Calculations on LaNiO₆Br in #149 with HSE06 (remark: not the ground state; doubtful: two programs disagree under PBEsol) yield a calculated bandgap energy of 3.01 eV.
Calculations on Na₂NiO₂ in #71 (-1.5% biaxial strain in the (100) plane) with r2SCAN yield a conduction-band effective mass of 1.35 mₑ.
Calculations on a freestanding sheet of indium monotelluride (on the lattice of InSe) with r2SCAN yield an average distance from each atom to its closest neighbor of 2.781 angstrom, a thickness between the outermost atoms of 5.842 angstrom and an avg. NN distance at the Te site (3 neighbors) of 2.790 angstrom.
Calculations on Hf2O in P42/mnm with HISS yield a density of states within about 0.2 eV of the Fermi energy of 0.288 states/eV per atom.
With M06-SX, we obtain for PbGe₃C₂ in #156 (-2.25% biaxial strain in the (11-20) plane) a density of states within about 0.2 eV of the Fermi energy of 0.076 states/eV per atom.
Calculations on LaZr₂Ru₂ in #139 with BEEF-vdW (remark: doubtful) yield a density of states within about 0.2 eV of the Fermi energy of 0.897 states/eV per atom.
With HSE06, we obtain for TiMo5Ge2 in P-4m2 a calculated bandgap energy of 0.00 eV.
Calculations on BaFe4O7 in P63/m (+2.25% uniaxial strain along [1-100], other dimensions held) with HSE12 (remark: not the ground state) yield a calculated bandgap energy of 3.35 eV.
Calculations on Ni₂AgS₄ in #10 (at 3 GPa) with r2SCAN yield a volume of 16.5 Å³/atom.
Calculations on Cd₂Mn₂SSe₃ in #1 (+1.2% uniaxial strain along [001]) with PBEsol+DMFT yield a maximum dynamically screened moment of a d shell in the paramagnetic state of 4.820 μ_B and a largest instantaneous d-shell magnetic moment of 4.839 μ_B.
Calculations on Ni₃AlZn₂Ga in #12 (-2.4% biaxial strain in the (010) plane, other dimensions held) with PBEsol yield a density of states within about 0.2 eV of the Fermi energy of 0.478 states/eV per atom, a strain energy of 17.91 meV per atom and an avg. in-plane stress (+ = tension) of -9.510 GPa.
Calculations on C₆H₆Br₂As₂O in #2 with r²SCAN0 yield a calculated bandgap energy of 1.58 eV.